Computed values

When Ti4Al3 (P6/mmm) (under uniaxial strain of -1% in the [11-20] direction) is calculated with r2SCAN, the lattice parameter along the a axis is 5.139 angstrom, the c is 4.944 angstrom, the ρ is 4.023 g/cm^3, the mean nearest-neighbour distance is 2.567 angstrom, the shortest Ti–neighbor distance in the first coordination shell is 2.273 angstrom and the maximum distance from Ti to its first-shell neighbors is 3.189 angstrom.
When CdZn2BiSb (P-3m1) (-1.5% (0001) biaxial strain) is calculated with r2SCAN, the lattice parameter along the a axis is 4.295 angstrom, the c is 15.40 angstrom, the ρ is 7.746 g/cm^3, the mean nearest-neighbour distance is 2.799 angstrom, the shortest Cd–neighbor distance in the first coordination shell is 3.070 angstrom and the maximum distance from Cd to its first-shell neighbors is 3.126 angstrom.